loss of one H atom from adsorbed HCHO to the Mo(110) surface, leaving HCO* and H*, at a fluorine precoverage of 10.7 atoms per nm², 1.12 nm² of surface per periodic cell by r2SCAN+rVV10//rev-vdW-DF2 (remark: the same calculation in rev-vdW-DF2 missed its lab check on clean surfaces' barriers; the layer has a lower arrangement that the search missed; the layer rearranges into a higher form than its reference, and a lower one may exist; any barrier to entering the layer is left out) → transition-state energy referenced to the vapour-phase reactant -1.84 eV
loss of one H atom from adsorbed HCOOH to the Rh(111) surface, leaving HCOO* and H*, at a fluorine precoverage of 9.9 atoms per nm², 1.01 nm² of surface per periodic cell by rev-vdW-DF2 (remark: this method missed its lab check on clean surfaces' barriers; the barrier may be too high, as the path starts above the reactants' lowest state; any barrier to entering the layer is left out) → transition-state energy referenced to the vapour-phase reactant 0.10 eV